crystal & symmetry & theory & result \\
\hline
sodium barium tantalum oxide NaBaTa2O6 & P63/mmc & r²SCAN & magnetic moment per atom 0.00 μB/atom \\
BaPoTeO6 & P-6c2 & DD-RSH-CAM with spin-orbit coupling & calculated band gap 4.63 eV \\
barium iron titanium oxide Ba4Fe3TiO12 & Im-3 & r²SCAN & mean atomic volume 12.5 A^3/atom \\
thallium chromium sulfide TlCrS2 & R3m & r²SCAN+rVV10 & formation enthalpy -0.85 eV/atom \\